Within r²SCAN, the F(O) defect in ZnO (zinc oxide) (trigonal C_3v center, charge q = +1) is found to have a mean distance from F to 4 Zn neighbours (for the defect's F) of 2.165 Å and a net spin moment of 0 μB.